Computed values

| compound | symmetry | system | method | share of the lattice thermal conductivity that is tunnelling between modes at 300 K by the Boltzmann equation in a learned potential [%] | share of the heat-carrying phonons' scattering that is by four-phonon collisions at 300 K by the Boltzmann equation in a learned potential [%] | free path beyond which half of the heat is carried at 300 K by the Boltzmann equation in a learned potential [nm] | lattice thermal conductivity along a at 300 K by the Boltzmann equation in a learned potential [W/(m K)] | lattice thermal conductivity along b at 300 K by the Boltzmann equation in a learned potential [W/(m K)] | lattice thermal conductivity along c at 300 K by the Boltzmann equation in a learned potential [W/(m K)] |
|---|---|---|---|---|---|---|---|---|---|
| Ba5Sn2Te2O15 | P-3m1 | temperature: 300 | Boltzmann equation in PET-MAD, on a structure that the potential relaxed and DFT didn't | 13.16 | 7.1 | 21.1 | 3.38 | 3.38 | 1.81 |
| triclinic CuAl3SiAs4Te | #1 | temperature: 300 | Boltzmann equation in PET-MAD, on a structure that the potential relaxed and DFT didn't | 0.49 | 7.5 | 244.5 | 14.55 | 15.24 | 14.29 |
| hexagonal NaTaTeSe | #186 | temperature: 300 | Boltzmann equation in PET-MAD, on a structure that the potential relaxed and DFT didn't | 2.25 | 9.9 | 21.6 | 6.32 | 6.32 | 1.69 |
| CaFe2O4-type CaCo2O4 | - | temperature: 300 | Boltzmann equation in PET-MAD, on a structure that the potential relaxed and DFT didn't | 1.90 | 3.0 | 66.5 | 17.03 | 47.51 | 19.83 |
| orthorhombic PdPtSe2 | #47 | temperature: 300, grain: 50 | Boltzmann equation in PET-MAD, on a structure that the potential relaxed and DFT didn't | 0.22 | 8.7 | 78.8 | 24.40 | 21.51 | 15.80 |
| SrGa2O4 | P21 | temperature: 300 | Boltzmann equation in PET-MAD, on a structure that the potential relaxed and DFT didn't | 20.27 | 11.7 | 23.5 | 2.12 | 1.73 | 2.17 |
| rhombohedral Ba3Lu4O9 | #146 | temperature: 300 | Boltzmann equation in PET-MAD, on a structure that the potential relaxed and DFT didn't | 31.61 | 8.9 | 7.0 | 1.49 | 1.49 | 1.73 |
| tetragonal Cu2GeO4 | #141 | temperature: 300 | Boltzmann equation in PET-MAD, on a structure that the potential relaxed and DFT didn't | 3.60 | 7.4 | 44.5 | 18.56 | 18.56 | 4.38 |